DFT results

We ran PBEsol on a neutral Fe vacancy in MnZnFe4O8 (space group F-43m) (28-atom cell) and found that its mean radial displacement of the defect's first coordination shell (positive outward) is 0.170 Å and its maximum host-atom displacement is 0.282 Å.
When a (110)-oriented surface of Ca$_{3}$LaGe$_{2}$ (space group No. 26) (4.2 Å thin film) is calculated with vdW-DF2 (remark: doubtful: it includes the strain energy of another functional's geometry), the surface energy σ is 0.7 J/m².
We ran r2SCAN on neutral antisite Sc on the Sn sublattice (ScSn) in Sc$_{6}$Sn$_{2}$O (space group No. 164) (27-atom cell, chemical potentials of the pure elements) and found that its energy of formation is 2.3 eV.
We ran PBEsol on Pt$_{2}$AgGa$_{2}$ (space group No. 127) and found that its second-order elastic constant C$_{33}$ is 332.9 GPa, its second-order elastic constant C$_{44}$ is 51.40 GPa, its Poisson's ratio from the Hill-averaged bulk and shear moduli is 0.355, its polycrystalline longitudinal elastic wave velocity v$_{l}$ is 4.283 km/s, its v$_{t}$ (polycrystal) is 2.033 km/s and its Debye temperature Θ$_{D}$ from the average sound velocity is 273.1 K.
We ran PBEsol on Hf$_{3}$ZrV$_{4}$C$_{6}$N$_{2}$ (space group No. 6) and found that its frequency of the highest optical mode at Γ in the computed cell is 699.8 cm-1.
We ran SG4 on a (110)-oriented surface of Pt$_{5}$Ag$_{4}$ (space group No. 139) (12.0 Å thin film) and found that its density of electronic states g(E) within roughly 0.2 eV on either side of the Fermi level is 0.882 states/eV per atom.
We ran LDA on a (010)-oriented surface of Cd$_{2}$HgTe$_{3}$ (space group No. 44) (6.9 Å thin film) and found that its conduction band minimum below the vacuum level is 4.0 eV.
When Au substituting for Sc in zircon-type ScVO4 (space group I41/amd) (1 in 6) is calculated with r2SCAN+D3(BJ)-ATM (remark: doubtful: it includes the strain energy of another functional's geometry), the ΔE$_{sub}$ is 11.8 eV.
When a (110)-oriented slab of Pd$_{2}$AgGa (~8 Å thick, outermost Ag replaced by Li) is calculated with PBEsol (remark: doubtful), the density of electronic states g(E) within roughly 0.2 eV on either side of the Fermi level is 0.332 states/eV per atom.
When the (010) surface of TiV4Cr (space group C2/m) (10.4 Å film) is calculated with r2SCAN, the mean NN distance is 2.455 Å, the film thickness measured between the outermost atomic centers is 8.345 Å and the shortest interatomic distance d$_{min}$ is 2.386 Å.
When a (11-20)-oriented surface of RbMgCrBr$_{6}$ (space group No. 149) (13.3 Å thin film) is calculated with r2SCAN, the maximum spin magnetic moment on a single atom is 2.970 Bohr magnetons.
We ran r2SCAN on a (100)-oriented surface of Rb$_{5}$Au$_{3}$O$_{2}$ (space group No. 55) (11.0 Å thin film) and found that its ionisation energy is 2.6 eV.